Computed values

| Compound | Space group | Case | Functional | Remark | Result |
|---|---|---|---|---|---|
| beta-silicon nitride | - | pair made of carbon replacing nitrogen and germanium replacing silicon, most stable geometry for each charge state | DD-r²SCAN | the supercell may bias an open shell's anisotropy; not checked against measurements | lowest eigenvalue of the elastic dipole tensor in charge state 0 (positive for lattice expansion) 7.9 eV; median of the three elastic dipole tensor eigenvalues for the defect with charge 0 (positive when the crystal tends to expand) 14.7 eV; maximum eigenvalue of the elastic dipole tensor P$_{ij}$ for q = 0 (positive = expansive) 16.1 eV |
| low quartz (silica) | - | pair made of aluminum replacing silicon and aluminum replacing silicon, most stable geometry for each charge state | r²SCAN | not checked against measurements | lowest eigenvalue of the elastic dipole tensor in charge state 0 (positive for lattice expansion) -7.9 eV; median of the three elastic dipole tensor eigenvalues for the defect with charge 0 (positive when the crystal tends to expand) 9.8 eV; maximum eigenvalue of the elastic dipole tensor P$_{ij}$ for q = 0 (positive = expansive) 12.6 eV |
| wurtzite zinc oxide | - | pair made of nitrogen replacing oxygen and the zinc self-interstitial, most stable geometry for each charge state | HSEsol | not checked against measurements | min eig(P$_{ij}$), elastic dipole tensor, q = +2, E$_F$ − E$_{VBM}$ = 0 (positive for expansion) 13.2 eV; median eigenvalue of P$_{ij}$ for q = +2 and E$_F$ = E$_v$ (positive = lattice expansion) 15.7 eV; largest principal value of the elastic dipole tensor in charge state +2 with the Fermi level at the VBM (positive for lattice expansion) 18.1 eV |
| α-gallium nitride | - | pair made of sulfur replacing nitrogen and the nitrogen self-interstitial, most stable geometry for each charge state | r²SCAN | not checked against measurements | lowest eigenvalue of the elastic dipole tensor in charge state 0 (positive for lattice expansion) 19.6 eV; median of the three elastic dipole tensor eigenvalues for the defect with charge 0 (positive when the crystal tends to expand) 24.1 eV; maximum eigenvalue of the elastic dipole tensor P$_{ij}$ for q = 0 (positive = expansive) 32.6 eV |
| zincblende gallium arsenide | - | pair made of carbon replacing arsenic and a gallium-on-arsenic antisite, most stable geometry for each charge state | HSE06 | the spin is unsure | lowest eigenvalue of the elastic dipole tensor in charge state 0 (positive for lattice expansion) -11.7 eV; median of the three elastic dipole tensor eigenvalues for the defect with charge 0 (positive when the crystal tends to expand) -9.6 eV; maximum eigenvalue of the elastic dipole tensor P$_{ij}$ for q = 0 (positive = expansive) -2.3 eV |
| c-silicon | - | pair made of arsenic at a substitutional site and sulfur at a substitutional site, most stable geometry for each charge state | r²SCAN | - | lowest eigenvalue of the elastic dipole tensor in charge state 0 (positive for lattice expansion) -2.5 eV; median of the three elastic dipole tensor eigenvalues for the defect with charge 0 (positive when the crystal tends to expand) -2.5 eV; maximum eigenvalue of the elastic dipole tensor P$_{ij}$ for q = 0 (positive = expansive) 9.2 eV |
| ZB indium phosphide | - | tantalum replacing indium, most stable geometry for each charge state | HSE06 | - | min eig(P$_{ij}$), elastic dipole tensor, q = +1, E$_F$ − E$_{VBM}$ = 0 (positive for expansion) -1.6 eV; median eigenvalue of P$_{ij}$ for q = +1 and E$_F$ = E$_v$ (positive = lattice expansion) -1.6 eV; largest principal value of the elastic dipole tensor in charge state +1 with the Fermi level at the VBM (positive for lattice expansion) -0.6 eV |
| 4H-SiC | P63mc | Si on C's site next to interstitial F, in its lowest form at each charge | DD-r²SCAN | not checked against measurements | min eig(P$_{ij}$), elastic dipole tensor, q = -1, E$_F$ − E$_{VBM}$ = 0 (positive for expansion) 31.5 eV; median eigenvalue of P$_{ij}$ for q = -1 and E$_F$ = E$_v$ (positive = lattice expansion) 33.7 eV; largest principal value of the elastic dipole tensor in charge state -1 with the Fermi level at the VBM (positive for lattice expansion) 40.1 eV |
| θ-tantalum nitride | P$\bar{6}$m2, No. 187 | pair made of rhenium replacing tantalum and a tantalum vacancy, at the global minimum of its migration energy profile | r²SCAN | a rival form or path lies close; not checked against measurements | minimum principal component of the elastic dipole tensor (positive = expansive) -24.2 eV; middle principal value of the elastic dipole tensor P$_{ij}$ (positive = expands the crystal) -11.3 eV; highest principal component of the elastic dipole tensor, P$_{max}$ (positive for expansion of the host) -7.3 eV |
| wurtzite aluminum nitride | P6$_3$mc, No. 186 | pair made of titanium replacing aluminum and zirconium replacing aluminum, most stable geometry for each charge state | HSE06 | not checked against measurements | min eig(P$_{ij}$), elastic dipole tensor, q = +1, E$_F$ − E$_{VBM}$ = 0 (positive for expansion) 13.1 eV; median eigenvalue of P$_{ij}$ for q = +1 and E$_F$ = E$_v$ (positive = lattice expansion) 17.5 eV; largest principal value of the elastic dipole tensor in charge state +1 with the Fermi level at the VBM (positive for lattice expansion) 19.1 eV |
| HfSiO4 | I41/amd | P on Si's site next to P on Si's site, in its lowest form at each charge | HSE06 | not checked against measurements | lowest eigenvalue of the elastic dipole tensor in charge state 0 (positive for lattice expansion) 3.0 eV; median of the three elastic dipole tensor eigenvalues for the defect with charge 0 (positive when the crystal tends to expand) 3.3 eV; maximum eigenvalue of the elastic dipole tensor P$_{ij}$ for q = 0 (positive = expansive) 7.3 eV |
| alpha-aluminum oxide | R$\bar{3}$c, No. 167 | pair made of magnesium replacing aluminum and zirconium replacing aluminum, most stable geometry for each charge state | HSE06 | the supercell may bias an open shell's anisotropy; not checked against measurements | min eig(P$_{ij}$), elastic dipole tensor, q = +1, E$_F$ − E$_{VBM}$ = 0 (positive for expansion) 22.8 eV; median eigenvalue of P$_{ij}$ for q = +1 and E$_F$ = E$_v$ (positive = lattice expansion) 24.5 eV; largest principal value of the elastic dipole tensor in charge state +1 with the Fermi level at the VBM (positive for lattice expansion) 27.2 eV |
| bixbyite scandia | - | pair made of titanium replacing scandium and a scandium vacancy, at the global minimum of its migration energy profile | HSE06 | a rival form or path lies close; not checked against measurements | min eig(P$_{ij}$), elastic dipole tensor, q = -2, E$_F$ − E$_{VBM}$ = 0 (positive for expansion) -1.9 eV; median eigenvalue of P$_{ij}$ for q = -2 and E$_F$ = E$_v$ (positive = lattice expansion) 1.7 eV; largest principal value of the elastic dipole tensor in charge state -2 with the Fermi level at the VBM (positive for lattice expansion) 8.1 eV |
| BN | F-43m | Be on B's site next to C on N's site, in its lowest form at each charge | HSE06 | not checked against measurements | min eig(P$_{ij}$), elastic dipole tensor, q = -1, E$_F$ − E$_{VBM}$ = 0 (positive for expansion) 7.6 eV; median eigenvalue of P$_{ij}$ for q = -1 and E$_F$ = E$_v$ (positive = lattice expansion) 14.2 eV; largest principal value of the elastic dipole tensor in charge state -1 with the Fermi level at the VBM (positive for lattice expansion) 14.2 eV |
| ordered Hf$_{0.5}$Zr$_{0.5}$O$_2$ | Pc, No. 7 | pair made of lanthanum replacing hafnium and tungsten replacing hafnium, ordered alloy, ground-state structure in each charge state | r²SCAN | the supercell may bias an open shell's anisotropy; not checked against measurements | min eig(P$_{ij}$), elastic dipole tensor, q = -1, E$_F$ − E$_{VBM}$ = 0 (positive for expansion) 12.9 eV; median eigenvalue of P$_{ij}$ for q = -1 and E$_F$ = E$_v$ (positive = lattice expansion) 16.1 eV; largest principal value of the elastic dipole tensor in charge state -1 with the Fermi level at the VBM (positive for lattice expansion) 22.1 eV |
| zincblende gallium antimonide | - | pair made of a gallium vacancy and hydrogen at an interstitial site, most stable geometry for each charge state | HSE06 | not checked against measurements | min eig(P$_{ij}$), elastic dipole tensor, q = -2, E$_F$ − E$_{VBM}$ = 0 (positive for expansion) -4.9 eV; median eigenvalue of P$_{ij}$ for q = -2 and E$_F$ = E$_v$ (positive = lattice expansion) -3.7 eV; largest principal value of the elastic dipole tensor in charge state -2 with the Fermi level at the VBM (positive for lattice expansion) -3.7 eV |